crystal & case & method & remark & result \\
\hline
low-cristobalite SiO₂ (101) facet terminated by single silanols at 4.9/nm² & O atom (in C5H5O3Ru; bonded to 2 O) of the adsorbed product of the step O-Ru(C5H5)* + O3 → O-Ru(C5H5O3)* (earlier: RuCp2 binds at O-H and loses Cp as CpH), θ = 0.61 nm⁻² & r2SCAN ΔSCF on r2SCAN+rVV10 geometries & its lab check passed, but had no case like this; the product may have lower forms; less sure, as electrons probably drifted into a level that the hole pulls down & O 1s binding energy (referenced to the vacuum level of the adsorbate-free surface, calibrated to one measured line) 540.23 eV; O 1s BE shift from the substrate signal 2.26 eV; final-state (screening) contribution to the O 1s binding energy shift from the substrate line -0.58 eV \\
ZnO(0001) (wurtzite, hydroxylated, 5.6 bridging OH/nm²) & O atom (in OH; bonded to H, and to 3 Zn of the surface) of reacted HCOOH (split into OH (on Zn) and CHO (on O and Zn)), θ = 0.92 nm⁻² & r2SCAN ΔSCF on r2SCAN+rVV10 geometries & the slab has an unscreened polarization field; the slab's own field lowers the top's lines by roughly 0.2 eV against the substrate's; other products may be lower & O 1s binding energy (referenced to the vacuum level of the adsorbate-free surface, calibrated to one measured line) 534.51 eV; O 1s BE shift from the substrate signal 1.23 eV; initial-state part of BE(O 1s) − BE(substrate O 1s) 0.15 eV \\
hydroxylated monoclinic ZrO₂(1̄11) surface (4.5 bridging OH/nm²) & O atom (bonded to C; accepting an H bond from O; one of 5 alike) of intact adsorbed dicobalt hexacarbonyl tert-butylacetylene, θ = 0.75 nm⁻² & HSE06 ΔSCF on r2SCAN+rVV10 geometries & its lab check passed, but had no case like this; at best metastable, as a reacted form is lower; less sure, as electrons probably drifted into a level that the hole pulls down & O 1s binding energy (referenced to the vacuum level of the adsorbate-free surface, calibrated to one measured line) 538.88 eV; O 1s BE shift from the substrate signal 4.25 eV \\
hydroxylated (1̄11) surface of monoclinic HfO₂ with 2.3 terminal and 2.3 bridging OH groups per nm² & surface O atom (bonded to 2 Hf, and to C of the adsorbate; 0.9 Å below the adsorbate-free surface's top heavy atom) beside intact adsorbed CH2, θ = 0.76 nm⁻² & r2SCAN ΔSCF on r2SCAN+rVV10 geometries & its lab check passed, but had no case like this; at best metastable, as a reacted form is lower; a bond of the surface opens & O 1s binding energy (referenced to the vacuum level of the adsorbate-free surface, calibrated to one measured line) 536.41 eV; O 1s BE shift from the substrate signal 1.20 eV; initial-state part of BE(O 1s) − BE(substrate O 1s) 0.92 eV; final-state (screening) contribution to the O 1s binding energy shift from the substrate line 0.28 eV \\
clean α-Al₂O₃(11̄02) & O atom (bonded to C, and to Al of the surface) of intact adsorbed acetic acid, θ = 0.82 nm⁻² & HSE06 ΔSCF on r2SCAN+rVV10 geometries & at best metastable, as a reacted form is lower & O 1s binding energy (referenced to the vacuum level of the adsorbate-free surface, calibrated to one measured line) 536.98 eV; O 1s BE shift from the substrate signal 1.07 eV \\